Computed values

With PBEsol on HSE06 geometries, we obtain for a nearest-neighbor In_Ga–Zn_Ga pair in β-gallium oxide (charge 0, spin 1/2, on the Ga site with 4 O at a mean 1.84 Å and the Ga site with 6 O at a mean 2.00 Å, about Cs symmetry, nucleus: Ga with 4 O at 1.83 to 1.87 Å, 4.44 Å from the atom with the most spin, mean of 2 alike) a site spin magnetisation (Voronoi-cell integration) of 0.000 electrons.

Calculations on an O atom (neighbours Ga at 1.82 Å (which has 4 O), Ga at 1.88 Å (4 O), Zn at 1.96 Å (3 O); 2.97 Å from the defect) at an O vacancy (charge 0; the missing O was bonded to 1 In and 2 Zn; nearest metals Zn at 1.8 Å, In at 1.8 Å, Zn at 1.8 Å, In at 3.4 Å and In at 3.4 Å) in amorphous InGaZnO_x (In/Ga/Zn molar ratio 1/3/2) with r²SCAN (remark: such values missed their lab check; a learned potential made the glass) yield a ¹⁷O quadrupole coupling C_Q (eQV_zz/h) of 6.13 MHz and an EFG tensor asymmetry of 0.34.

With PBEsol on HSE06 geometries, we obtain for a nearest-neighbor As_Ge–Vac_Ge pair in rutile germanium dioxide (P42/mnm) (charge -2, spin 1/2, about C1 symmetry, nucleus: O with 2 Ge at 1.91 to 1.92 Å, with the most spin) a ¹⁷O isotropic hyperfine coupling constant of -20.3 MHz, an anisotropic part b of the ¹⁷O hyperfine interaction (A∥ = a_iso + 2b) of -84.8 MHz, a ¹⁷O quadrupolar coupling constant C_Q of -6.10 MHz and a site spin magnetisation (Voronoi-cell integration) of 0.576 electrons.

With r²SCAN ΔSCF on HSE06 geometries, we obtain for a Si atom (bonded to 4 N at 1.71 to 1.78 Å; 3.4 Å from the defect's centre; 3.2 Å into the amorphous Si3N4 from the interface at the N face (000-1) of GaN) at an N vacancy (charge +3; 4.0 Å into the amorphous Si3N4 from the interface at the N face (000-1) of GaN) in a stack of slab of GaN with Si3N4-covered polar faces (remark: atoms' shifts narrowly missed their lab check; one small model of the interface; the frozen core made Si's shifts 12% too large in test molecules) a defect-induced shift in the Si 2p binding energy of the same atom of 1.68 eV.

Calculations on the etch step NF3(g) → 3 F (each on 1 Al) + N (on 1 Al and 1 N), with the surface's Al-N formed, and Al-N, Al-N and Al-N parted (NF3 breaking its N-F bond) on (10-10) face of AlN with no preadsorbed species (0.93 nm² surface cell) with r²SCAN+rVV10 (remark: not checked against measurements; crowded by its periodic images; no saddle was found; the barrier from the intact adsorbed state is unknown) yield a reaction barrier relative to the initial structure of the pathway of 0.00 eV.

Calculations on an O atom (bonded to 2 In, 1 Ga and 2 Zn; 3.19 Å from the defect) at an O vacancy with one H 2.6 Å away (charge -1; as H on metal; the missing O was bonded to 3 In and 1 Zn; the metals nearest to the vacant site are In at 1.8 Å, Zn at 2.3 Å, In at 2.3 Å, In at 2.6 Å and Zn at 2.8 Å) in amorphous InGaZnO_x (In/Ga/Zn molar ratio 2/1/3) with r²SCAN (remark: such values missed their lab check; a learned potential made the glass; it may ionize in a larger cell; metals trap two of the electrons, and in HSE06 such forms are almost never as stable as charge +1) yield a ¹⁷O quadrupole coupling C_Q (eQV_zz/h) of 1.34 MHz and an EFG tensor asymmetry of 0.47.

Calculations on an O atom (bonded to 1 In and 3 Zn; 2.40 Å from the defect) at interstitial H (charge -1; as H on metal; nearest metals Zn at 1.6 Å, Zn at 1.8 Å, Zn at 2.2 Å, Zn at 3.3 Å and Zn at 3.3 Å) in In-Zn-O in the amorphous phase (In:Zn at. ratio 1:5) with r²SCAN (remark: not checked against measurements; a learned potential made the glass; usually not the lowest form at this charge; includes a lasting rearrangement of the glass; without the cell's charged background, about 0.2 eV higher per unit of positive charge; with the core hole its sign may differ) yield an initial-state O 1s core-level binding energy shift relative to the O average in the defect-free film of -0.02 eV and a defect-induced initial-state shift in the O 1s binding energy of the same atom of -0.15 eV.

With r²SCAN, we obtain for polar orthorhombic (Pca21) Hf0.5Zr0.5O2 with Sn on 6.25% of the cation sites ((111) film at +2% biaxial strain, one quasi-random Hf15Zr15Sn2O64 cell, single domain, axis 1 the long one and 3 along the polarization as counted from fluorite) (remark: not checked against measurements) an e33 of -2.11 C/m2, an e31 of -4.00 C/m2, an e32 of -2.33 C/m2, an e15 of -0.66 C/m2 and an e24 of 0.52 C/m2.

Calculations on the gas-phase dissociative ionization e⁻ + BMe2(dmp) → BMe(dmp) + CH3⁺ + 2 e⁻ (dmp: 3-dimethylaminopropyl) with B2GP-PLYP-D3(BJ)//ωB97X-D3(BJ) (remark: not checked against measurements) yield a thermodynamic threshold energy at 0 K of 13.74 eV.

With transition-state theory with Eckart tunneling on ωB97M-V//ωB97X-D3(BJ), we obtain for the gas-phase reaction Al(CH3CH(CH3)O)(CH3)2 + Si(NH2)(OSiH3)3 → Al(CH3CH(CH3)O)(CH3)(NH2) + Si(CH3)(OSiH3)3 (second reactant: a molecular model of an amino group on oxide; surface modeled: silicon oxynitride) (remark: not checked against measurements) a log10 of the high-pressure-limit rate constant (cm³ molecule⁻¹ s⁻¹) at 100 °C of -23.5, a log10 of the high-pressure-limit rate constant (cm³ molecule⁻¹ s⁻¹) at 200 °C of -22.6, a log10 of the high-pressure-limit rate constant (cm³ molecule⁻¹ s⁻¹) at 300 °C of -22.0 and a log10 of the high-pressure-limit rate constant (cm³ molecule⁻¹ s⁻¹) at 400 °C of -21.5.

With r²SCAN + T-matrix and Boltzmann transport, we obtain for the Hf_Ga defect in cubic gallium antimonide (defects of charge +1, ignoring scattering from mobile carriers) (remark: this method missed its lab check on dopants that give free carriers; the defect's scattering is probably a little low) a k_L (300 K, defect conc. 1e17 cm⁻³) of 36.1 W m⁻¹ K⁻¹, a lattice thermal conductivity at room temperature for a defect concentration of 1 × 10¹⁸ cm⁻³ of 34.7 W m⁻¹ K⁻¹, a lattice thermal conductivity at room temperature for a defect concentration of 1 × 10¹⁹ cm⁻³ of 27.4 W m⁻¹ K⁻¹, a k_ph (300 K, defect conc. 1e20 cm⁻³) of 14.8 W m⁻¹ K⁻¹ and a lattice thermal conductivity at room temperature for a defect concentration of 1 × 10²¹ cm⁻³ of 5.44 W m⁻¹ K⁻¹.

Calculations on a nearest-neighbor Y_Hf–Vac_O pair in hafnium oxide (HfO2) (Pca21) (q = +2, S = 1/2, 3-fold coordinated O site with a mean Hf–O distance of 2.10 Å, approximate C1 symmetry) with HSE06 (remark: the electron may be partly the host's own) yield a sum of Hf atomic spin populations of -0.03 electrons, a sum of O atomic spin populations of 1.04 electrons and a sum of Y atomic spin populations of 0.00 electrons.